Calculated properties

Task: estimate the DFT (r2SCAN) result for Cr on Mg's site in MgO (space group Fm-3m) (neutral, 4 unpaired electrons).
Answer: smallest eigenvalue of the on-site force-constant matrix of Cr 13.3 eV/Å², Cr self-force constant in the principal direction of intermediate stiffness 13.3 eV/Å² and maximum principal value of the onsite force-constant tensor Φii of the chromium atom 16.7 eV/Å²